First-principles data

Ga2Ni2ScLa(10-10) slab (P-3m1), top layer LaSc, then NiGa by r2SCAN => vacuum work function 2.75 eV
BN (boron nitride), P diffusing interstitially, zinc-blende, singly positive by RPA+ on HSE06's orbitals (remark: At the highest saddle the closed shell isn't the lowest electronic state; this method missed its lab check) => barrier to long-range migration in 3D 4.13 eV
CaAgAs (P-62m), (11-20) surface, ending in half a plane of Ca over Ag and, on the other side, ending in half a plane of Ca over Ca by r2SCAN => mean specific surface energy 1.01 J/m^2, mean direction-averaged surface stress (tensile positive) 0.8 N/m
FeNbP(001) slab (Pnma), top layer Fe, then P by r2SCAN => surface energy σ 2.77 J/m^2
c-zirconium(IV) nitride (I-43d), interstitial Li atom (Li_i), chemical potentials set by the host's decomposition products by r²SCAN with HSE06 band edges => defect formation energy of the +1 charge state for EF at the valence band edge 3.37 eV, defect formation energy of the 0 charge state for EF at the valence band edge 4.92 eV
hafnon (hafnium silicate), W incorporated on the Si sublattice (W_Si) by HSE06 => transition level ε(3−/4−) measured from the VBM 6.16 eV, transition level ε(3−/4−) measured down from the CBM 1.07 eV
cubic Sc2O3 (Ia-3), Zr on Sc's site by r2SCAN => metastable transition level ε(+/0) measured from the VBM 4.38 eV, metastable acceptor ionization energy (0/−) 4.38 eV
Ta15Ba2O32 (R-3), neutral Ba vacancy (V_Ba), barium-rich environment by r2SCAN => unrelaxed defect formation energy 4.75 eV, total moment difference (final − initial) 0.0 Bohr magnetons
SrSnGeO5 (C2/c), (100) surface, ending in O over O and SrSnGeO by r2SCAN => occupied surface-state energy relative to the VBM 0.47 eV, E_CBM − ESS (lowest unoccupied surface state) 0.19 eV, scalar surface stress ½ Tr f (positive if tensile) 2.0 N/m
wurtz-stannite CdAg2GeS4, S vacancy (V_S), Wyckoff position 4b at (0.23, 0.83, 0.88), most favourable chemical potential limit for the defect by r²SCAN with HSE06 band edges (remark: further charges may be stable) => formation energy for EF in the middle of the band gap 1.59 eV
α-strontium metasilicate(110) slab, top layer a half layer of Sr, then O, from the bulk band edges by HSE06 => electron affinity 0.47 eV
4H-silicon carbide, Cl–B defect pair (Cl_C–B_C) by HSE06 => pair binding energy for Fermi level at the valence band maximum (energy cost of separating the pair) 0.77 eV, pair binding energy for Fermi level in the middle of the gap (energy cost of separating the pair) 1.46 eV, pair binding energy for Fermi level at the conduction band minimum (energy cost of separating the pair) 0.13 eV, pair binding energy for neutral pair from neutral constituents (energy cost of separating the pair) 2.73 eV
β-TaON (P21/c), (11-1) surface, ending in O over N by r2SCAN => occupied surface-state energy relative to the VBM 0.24 eV, scalar surface stress ½ Tr f (positive if tensile) 4.7 N/m
BiKP2S7(100) slab (P2_1/c), top layer KS2, then S by r²SCAN+rVV10 => scalar surface stress ½ Tr f (positive if tensile) -0.1 N/m
Ba2SiS4 (Pnma), (010) surface, ending in half a plane of S over Ba2SiS2, from the bulk band edges by r²SCAN+rVV10 => valence band maximum below the vacuum level 5.90 eV
LaMgB3O7 (Cmme), (010) surface, ending in half a plane of LaO over BO, from the bulk band edges by HSE06 => electron affinity -0.22 eV